cubic BiK2Rb in Fm-3m, Ba on the Rb site, 1 out of 8 by HSEsol (remark: doubtful) → net spin moment of the cell 1 μB
Ru5Rh7 in P2/m, Ni substituting for Rh (next to 5 Rh and 7 Ru), 1 in 14 by HSE06 → substitution energy 0.5 eV
ZrVS4 in Pc, (010) surface, 18.1 Å film by SevenNet-l3i5 (machine-learned potential) → surface energy 0.7 J/m²
orthorhombic C5Ge2Si7 in Imm2, neutral interstitial Si, 28-site supercell, all Δμ = 0 relative to the elemental phases by PBEsol → defect formation energy 2.1 eV
tetragonal Ag2MoPd9 in P4/mmm, Cu on the Pd site (site 1 of 4), 1 out of 18 by PBEsol → density of states within about 0.4 eV of the Fermi level 0.974 states/eV per atom
monoclinic CdHgTe5Zn3 in Cm, neutral interstitial Hg, 30-site supercell, all Δμ = 0 relative to the elemental phases by r2SCAN+D4 → defect formation energy 1.8 eV
monoclinic Cl2Sn in C2/m, neutral interstitial Cu atom, periodic cell with 27 atoms by HSE06 → theoretical widest gap near the Fermi level 1.071 eV, net spin moment of the cell 1 μB, largest spin moment on one atom 0.186 μB [experimental value: undoped Cl2Sn (Pnma): band gap = 3.9 eV]
tetragonal Ir2Nb5Zr in P-4m2 by MS2 → theoretical band gap 0.0 eV
tetragonal Co2Fe3Mn3Ni4 in P4mm, Pt on the Ni site (site 1 of 4), doped with 25% platinum by r²SCAN (remark: doubtful) → net spin moment of the cell 23.79 μB
hexagonal CSi3 in P-6m2, N on the C site, 1 out of 8 by BEEF-vdW (remark: doubtful) → density of states within about 0.4 eV of the Fermi level 0.162 states/eV per atom
trigonal Fe2K3NaO8 in P-3m1, Ru on the Fe site, 1 out of 6 by r2SCAN+rVV10 → net spin moment of the cell 12 μB, largest spin moment on one atom 1.348 μB
orthorhombic NbRhSi in Pnma, Au on the Rh site, 1 out of 8 by optB88-vdW → density of states within about 0.4 eV of the Fermi level 0.455 states/eV per atom